Q: What does DFT (r2SCAN) give for an O atom (bonded to 1 In and 2 Ga; 3.88 Å from the defect) at an O vacancy (charge 0; the missing O was bonded to 3 In and 1 Zn; nearest metals In at 1.7 Å, Zn at 2.0 Å, In at 2.5 Å, In at 2.9 Å and In at 2.9 Å) in InGaZnO4 (amorphous, low density, 5.53 g/cm³) (remark: such values missed their lab check; a learned potential made the glass)?
A: The electric quadrupole coupling constant C_Q of the O-17 nucleus is 6.07 MHz and the asymmetry ηQ of the quadrupole coupling tensor is 0.26.